First-principles data

GaFe8Ta3(0001) slab in P3m1; r²SCAN; surface energy: 2.15 J/m²
AlRaSi5O2N7 in P1; r²SCAN; volume: 12.3 Å³ per atom